First-principles data

Q: What does GGA-PBEsol give for Hf₃AlN [Cmcm]?
A: The near-Fermi-level density of states (DOS, window half-width ≈ 0.2 eV) is 0.485 states/eV per atom.

Q: What does GGA-PBE give for Ca₃Au(1 0 0) surface [Pnma] (7.8 Å slab) (remark: doubtful)?
A: The near-Fermi-level density of states (DOS, window half-width ≈ 0.2 eV) is 0.706 states/eV per atom.

Q: What does WC give for a (111) film of YIn3 (about 10 Å thick, with Tl for the outermost In) (remark: doubtful)?
A: The near-Fermi-level density of states (DOS, window half-width ≈ 0.2 eV) is 0.540 states/eV per atom.

Q: What does GGA-PBEsol give for Fe₅Co₂Ni₃(1 1 0) surface [P2/m] (6.4 Å slab)?
A: The near-Fermi-level density of states (DOS, window half-width ≈ 0.2 eV) is 1.019 states/eV per atom, the spin polarization near the Fermi level is -61.03 % and the highest spin moment of any atom is 2.855 Bohr magnetons.

Task: estimate the GGA-PBEsol result for PbSi₃CGe₃(0 1 0) surface [Cm] (7.7 Å slab).
Answer: near-Fermi-level density of states (DOS, window half-width ≈ 0.2 eV) 0.276 states/eV per atom

Task: estimate the GGA-PBE result for the (010) surface of CoCuSi2 [Pmn21] (10.4 Å film).
Answer: near-Fermi-level density of states (DOS, window half-width ≈ 0.2 eV) 0.428 states/eV per atom

Task: estimate the GGA-PBEsol result for TaNbAsP [Imm2].
Answer: near-Fermi-level density of states (DOS, window half-width ≈ 0.2 eV) 0.170 states/eV per atom and Fermi-surface average of v_F 3.390 10⁵ m/s

Task: estimate the GGA-PBE result for Pt₂B(10-10) surface [P6₃/mmc] (10.2 Å slab) (remark: doubtful: the cells may differ in a second way, such as a distortion that only some of them made, so their differences needn't come from the stated change).
Answer: near-Fermi-level density of states (DOS, window half-width ≈ 0.2 eV) 0.460 states/eV per atom